Within HSE06 hybrid DFT, tetragonal LaFe2C2 (I4/mmm) (remark: without LO-TO splitting) is found to have a highest optical phonon frequency at Γ of 622 cm⁻¹.
Tl3In2Cl2Br3 (Cm) (+1.2% biaxial strain in the (001) plane) was studied in r2SCAN meta-GGA (remark: without LO-TO splitting), where its highest optical phonon frequency at Γ equals 122 cm⁻¹.